Computed values

Formula; Symmetry; System; Method; Remark; Result
clean (110) facet of RuAl; -; ordered monolayer of the carboxylic acid C3H6O2 (R-COOH → RCOO* + ½ H2, R = ethyl), packing density 5.32 molecules/nm², 2 per supercell; BEEF-vdW on rev-vdW-DF2 geometries; "this kind of calculation missed its lab check; r2SCAN+rVV10's magnetism here may be an artefact; such changes were mostly too negative"; work function shift relative to the uncoated surface -1.38 eV
a-Si3N4 surface model with 4.3 NH2 sites and 4.3 NH sites per nm²; -; etch step (*N)3Si(OH) + H2O(g) + H2O(g) → (*N)2Si(OH)2 + *NH + H2O(g) (H2O breaking the Si-N back bond, with a second H2O as the proton's relay), central Si with r(Si–O) = 1.65 Å and r(Si–N) = 1.74, 1.75, 1.77 Å before reaction, scissile bond 1.75 Å, A_cell = 1.16 nm²; RPBE//r²SCAN+rVV10; "not checked against measurements; its edge-sharing tetrahedra may be unusually reactive; one patch of a glass that a learned potential made; one site of one small amorphous model; the surface is metastable, as it has a lower form"; "reaction energy from separated reactants to separated products 0.02 eV; reaction energy from separated reactants to adsorbed products -0.08 eV; energy required to desorb the volatile reaction product 0.10 eV"
gaseous TeH(NEtMe); -; name: (ethylmethylamido)hydridotellurium; binary-encounter-Bethe (BEB) theory on Hartree-Fock orbitals with an ωB97M-V threshold; this method missed its lab check; peak electron-impact TICS 15.6 Å²
a free-standing (100) film of 6 cation layers cut from polar orthorhombic (Pca21) HfO2; -; polar axis c, with 2 NH3 taken up on each face per 25 Å² cell; r²SCAN on r²SCAN+rVV10 geometries; "not checked against measurements; the bare film is only metastable; it may have no barrier to the lower form; only metastable"; average adsorption energy E_ads per NH3 molecule, referenced to the clean slab (negative if favourable) -0.903 eV
surface reaction COH* → CO* + H* over η2-CuAl(001) (Al/Cu termination, b < c < a setting); -; -; harmonic transition-state theory on RPBE//rev-vdW-DF2; -; "lg(k_fwd/s⁻¹) at 200 °C 6.5; lg(k_fwd/s⁻¹) at 300 °C 7.6; lg(k_fwd/s⁻¹) at 400 °C 8.4; common logarithm of the rate constant of the back reaction in s⁻¹ per site, at 300 °C and unit coverages -4.8"
W; Im-3m; step along [01-1] (that of faces tilted towards (111)) on the (211) surface, unreconstructed, one layer high, from the vicinal (855) surface with terraces 11.8 Å wide; LDA on rescaled PBEsol geometries; such dipoles came out smaller than the few measured ones; step-edge dipole p_step per unit cell along the step (positive if the work function drops) 0.159 D
second activated complex formed as HF splits the germanium–silicon bond of Ge(SiH3)(OH)2-SiH3 (a cluster mimicking SiGe) in aqueous solution; -; "6 further explicit waters, etchant at 1 mol/L, associative path; at this point: Ge-Si breaks"; ωB97M-V/SMD//B3LYP-D4; -; "Wiberg bond index (WBI) for the Ge-Si bond to the departing group 0.08; net atomic charge of the germanium centre from intrinsic atomic orbitals 1.35 e; IAO partial charge of the leaving silicon atom -0.26 e"
amorphous Ga-Zn oxide (Ga:Zn = 5:1); -; "O atom (bonded to 2 Ga and 1 Zn; 2.52 Å from the defect) at an O vacancy with one H 2.4 Å away (charge -1; as H on metal; the missing O was bonded to 3 Ga; the metals nearest to the vacant site are Ga at 1.5 Å, Ga at 1.7 Å, Ga at 2.1 Å, Ga at 3.1 Å and Zn at 3.4 Å)"; HSE06 on r²SCAN geometries; "such values missed their lab check; a learned potential made the glass; metals trap two of the electrons"; ¹⁷O quadrupolar coupling constant C_Q 5.54 MHz
Ga2O3 (amorphous); -; "O atom (bonded to 3 Ga; 3.69 Å from the defect) at an O vacancy holding one H (charge -1; as H on metal; the missing O was bonded to 3 Ga; nearest metals Ga at 1.9 Å, Ga at 1.9 Å, Ga at 2.0 Å, Ga at 2.6 Å and Ga at 3.2 Å)"; r²SCAN; "not checked against measurements; a learned potential made the glass; metals trap two of the electrons; without the cell's charged background, about 0.2 eV higher per unit of positive charge; with the core hole its sign may differ"; "initial-state O 1s binding energy relative to the average for oxygen in the defect-free film -0.13 eV; change in the atom's initial-state O 1s binding energy on introducing the defect -0.10 eV"
anatase TiO2 with 4 Sb for Ti and 1 Ti vacancy in 12 formula units; -; lowest arrangement found, stress-free, space group P1, the ideal anatase cell's axes a ≤ b, single domain at 0 K and fixed strain; GGA-PBEsol; the same calculation in r2SCAN+rVV10 missed its lab check; "directionally averaged static relative permittivity εr 21.1; static dielectric constant along a 25.7; static dielectric constant along b 21.3; static k value in the c direction 16.2"
near-interface Al vacancy in Al2O3/Al0.25Ga0.75N(0001); -; d = 4.1 Å from interface 2 into Al0.25Ga0.75N, (000-1) N-face of Al0.25Ga0.75N abutting Al2O3, NN: 4 N; HSE; "one site in one model; the defect moves or rebonds away from this site; a broken-symmetry spin state; this method missed its lab check"; "effective Hubbard correlation energy U of the defect at charge +2 -0.05 eV; effective Hubbard correlation energy U of the defect at charge +1 -0.16 eV"
F on the S sublattice in 2D Janus MoSSe (2H, free-standing monolayer); -; -; HSE; -; "most positive thermodynamically stable charge 1 e; most negative stable charge state 0.00 e"
hexagonal La2O3(0001) hydroxylated to 10.0 OH groups/nm²; -; "O atom (bonded to H and C, and to La of the surface; donating an H bond to O) of intact adsorbed HCOOH, adsorption density 0.83 nm⁻²"; HSE06 ΔSCF on r²SCAN+rVV10 geometries; "its lab check passed, but had no case like this; one of several forms of this termination; the surface is metastable, as it has a lower form; the substrate's O line converged slowly; at best metastable, as a reacted form is lower; a bond of the surface opens; a little less sure, as it converged slowly"; O 1s binding energy shift relative to the substrate peak 3.98 eV
reaction NiCp(NO)* → Ni(Cp)* + NO* on Ni-terminated δ-Ni2Si(100) (axes b < a < c) precovered with 4.8 I per nm²; -; cell cross-section 1.05 nm^2; optB88-vdW//rev-vdW-DF2; "the same calculation in rev-vdW-DF2 missed its lab check on clean surfaces' barriers; no saddle was found on the path; it binds differently on the clean surface"; change in peak energy of the proposed reaction pathway from the clean surface, both referenced to the gas phase 1.03 eV
fourth transition state in the aqueous cleavage of the Si-O bond of SiF3-OAl(OH)3⁻ (a cluster model of a silicate of Al) by F⁻; -; "3 further explicit waters, etchant at 1 mol/L, associative path; at this point: Si-O breaks"; ωB97M-V/SMD//B3LYP-D4; continuum solvation is poor at so high a charge; "Wiberg bond index (WBI) for the Si-O bond to the departing group 0.09; net atomic charge of the silicon centre from intrinsic atomic orbitals 2.02 e; IAO partial charge of the leaving oxygen atom -0.96 e"
amorphous InGaZnO4 of low density (5.24 g/cm³); -; "O atom (bonded to 1 In and 2 Ga; 2.55 Å from the defect) at an O vacancy with one H 2.1 Å away (charge -1; as H on metal; the missing O was bonded to 2 Ga and 1 Zn; the metals nearest to the vacant site are Ga at 1.4 Å, Ga at 1.4 Å, Zn at 1.9 Å, Ga at 3.8 Å and In at 3.8 Å)"; r²SCAN; "such values missed their lab check; a learned potential made the glass; metals trap two of the electrons, and in HSE06 such forms are almost never as stable as charge +1"; "¹⁷O quadrupolar coupling constant C_Q 5.13 MHz; electric-field-gradient (EFG) asymmetry η 0.36"
isolated TiO2(100) slab of 8 cation layers cleaved from bulk anatase (I41/amd); -; 2×1 slab, coverage of 4 NH3 per 72 Å² on each face; one-shot HSE06 on r²SCAN+rVV10 orbitals and geometries; not checked against measurements; "surface energy γ (mean of both faces, relative to the crystal and free NH3 at 0 K) 0.15 J m-2; average adsorption energy E_ads per NH3 molecule, referenced to the clean slab (negative if favourable) -0.609 eV"
alpha-quartz GeO2; P3121; Al on Ge's site, net spin 1 μB at charge 0 and 0 μB at charge -1; HISS; such values missed their lab check; "structural relaxation energy of the q = 0 state from the atomic positions of the q = -1 state 1.26 eV; Huang–Rhys factor in charge state 0, starting from the geometry of charge state -1 33; effective harmonic phonon energy of the q = 0 potential energy curve in the 0/-1 configuration coordinate diagram 33 meV; structural relaxation energy of the q = -1 state from the atomic positions of the q = 0 state 1.64 eV; Huang–Rhys factor in charge state -1, starting from the geometry of charge state 0 35; effective harmonic phonon energy of the q = -1 potential energy curve in the 0/-1 configuration coordinate diagram 42 meV"
a shorted capacitor of polar (Pca21) ZrO2 (111) between Ru(0001) electrodes; -; 6 cation planes thick, hcp Ru strained to fit the film, abrupt single-domain model, polarization counted from cubic fluorite, with 1/2 O removed and 1/2 F added for each outermost cation at its top interface, polarized toward the top interface; RPBE on r²SCAN+rVV10 geometries; "not checked against measurements; includes any change in the interface's reconstruction"; energy change from the stoichiometric interface (relative to O2 and F2 at 0 K, uncorrected) -0.15 eV per O replaced
gallium zinc oxide (amorphous, 1 Ga per 1 Zn); -; "Zn atom (bonded to 4 O; 3.07 Å from the defect) at an O vacancy holding one H (charge +1; as H on metal; the missing O was bonded to 1 Ga and 3 Zn; nearest metals Ga at 1.9 Å, Zn at 2.1 Å, Zn at 2.7 Å, Ga at 2.8 Å and Zn at 3.1 Å)"; r²SCAN; "such values missed their lab check; a learned potential made the glass"; "⁶⁷Zn C_Q 23.0 MHz; electric-field-gradient (EFG) asymmetry η 0.84"
amorphous indium gallium zinc oxide with an atomic ratio of In:Ga:Zn = 2:1:1; -; "O atom (bonded to 2 Ga and 1 Zn; 3.53 Å from the defect) at an O vacancy (charge +2; the missing O was bonded to 3 In and 1 Zn; nearest metals In at 2.2 Å, In at 2.4 Å, In at 2.4 Å, Zn at 2.9 Å and Ga at 3.5 Å)"; HSE06 on r²SCAN geometries; "such values missed their lab check; a learned potential made the glass; includes a lasting rearrangement of the glass"; ¹⁷O quadrupolar coupling constant C_Q -5.23 MHz
iron adatom on nickel (100); -; -; transition-state theory on r²SCAN+rVV10 with RPBE's prefactor; this method missed its lab check on barriers; "site-to-site jump frequency per path along the easiest direction at 25 °C 1.8 s⁻¹; site-to-site jump frequency per path along the easiest direction at 100 °C 530 s⁻¹; site-to-site jump frequency per path along the easiest direction at 250 °C 350000 s⁻¹; site-to-site jump frequency per path along the easiest direction at 400 °C 1.3e+07 s⁻¹"
zinc-blende AlAs; F-43m; Be on Al's site next to O on As's site, charge 0, C3v symmetry, local vibrational mode: the 5th highest of 7, in a phonon gap; r²SCAN; its lab check passed, but had no case like this; wave number within the harmonic approximation 297 cm^-1
HfB2; P6/mmm, No. 191; Nb_i; optB86b-vdW on r²SCAN geometries; "not checked against measurements; may not be converged with the cell's size; it pushes an atom of B off its site"; dissolution energy of Nb, referenced to bulk Nb 14.09 eV
single Cr atom adsorbed on the pristine β-Mo2N(001) surface; -; -; r²SCAN+rVV10; "this method missed its lab check on metal adatoms; the slab's magnetism may be an artefact"; atomic adsorption energy with respect to the isolated atom (negative means binding) -2.389 eV
RuF5 adsorbed on Ru(0001) precovered with 23.6 B per nm²; -; 1.02 nm² cell; RPBE//rev-vdW-DF2; "the same calculation in rev-vdW-DF2 missed its lab check on clean surfaces; the surface itself rearranges; the layer rearranges into a higher form than its reference, and a lower one may exist; an adsorbed state may be short-lived; it may split as it lands; the layer has a lower arrangement that the search missed; the search may have missed a lower arrangement of the layer"; "E_ads (negative if bound) -3.81 eV; coverage-induced change in adsorption energy from the clean surface (positive if weaker) -0.99 eV"
amorphous SiO2 with 4.1 OH per nm²; -; "band of the C-C stretch of CH3 bonded to C (mixed with the N-C stretch of CH3 bonded to N; N-C stretch of CH2 bonded to C and N; the higher in wavenumber of 2 such; one mode per cell) at the reacting site after the step O-H* + (O)2Hf(NEtMe)2* → (O)3Hf(NEtMe)* + HNEtMe (earlier: Hf(NEtMe)4 binds at O-H and loses NEtMe as HNEtMe, then the grafted group loses NEtMe as HNEtMe to another O-H), 1.5 nm² cell"; r²SCAN+rVV10; "such values missed their lab check in r2SCAN+rVV10; one small patch, and a learned potential made the glass; the product may have lower forms"; wave number (harmonic) 1014 cm^-1
Al(C2H5)3 on Al-terminated D0₂₃-ZrAl3(110); -; -; rev-vdW-DF2; some starts fell apart, so it may be short-lived; "shortest bond from adsorbate Al to surface Al 2.64 Å; minimum bond length from adsorbed-species aluminum to surface zirconium 2.97 Å; minimum bond length from adsorbed-species carbon to surface aluminum 2.15 Å; longest Al–C bond in the adsorbed species 2.37 Å; C–C bond length in the adsorbate 1.53 Å"
the reaction Ni(dmap)2* → Ni(CH3N(CH3)CH2C(CH3)O)(dmap)* + H* on Ni/Si-terminated NiSi(111) precovered with 3.9 I per nm²; -; 1.54 nm² cell, dmap: 1-dimethylamino-2-propoxide; RPBE//rev-vdW-DF2; "the saddle has no imaginary mode on a rigid slab; the clean surface was searched harder than the layer"; transition-state destabilization relative to the clean surface, both energies referenced to the gas (positive = less stable) 1.94 eV
single Nb atom on free-standing graphene with a divacancy co-doped by N and O alternating over its 4 rim sites; -; adatom at its binding site; r²SCAN+rVV10; -; "Nb Bader charge 1.41 e; shortest Nb–N interatomic distance 2.08 Å; shortest Nb–O interatomic distance 2.14 Å"
NbB2; P6/mmm, No. 191; added V atom, on a B site, having kicked out the B atom; r²SCAN; -; "net Bader charge of vanadium 0.64 e; atomic magnetic moment of vanadium 0 μB; defect relaxation volume 21.4 Å3; d_min(V-B) 1.97 Å"
PdSi; Pnma, No. 62; free-standing 0.93 nm diameter [001] nanowire, 28 atoms/cell, cell formula Pd14Si14, 300 K, I ∥ wire axis; RPBE on rescaled r²SCAN geometries; "not checked against measurements; partly reconstructed from the ideal cut"; "ballistic conductance 1.99 G₀; Sharvin conductance per unit area 0.224 ×10¹⁵ S/m²; ballistic G/A as a fraction of the bulk value 0.506; conductivity relative to bulk at the same constant relaxation time 0.223"